DFT results

At the DFT-r2SCAN level, Al on Hf's site in monoclinic HfO2 (P21/c) (charge -1, atom: Hf with 7 O at 2.05 to 2.25 Å, 3.7 Å from the defect) shows a ground-state q_Bader(Hf) of 2.64 e and a shift in the QTAIM atomic charge of Hf from its value in the defect-free crystal of -0.01 e.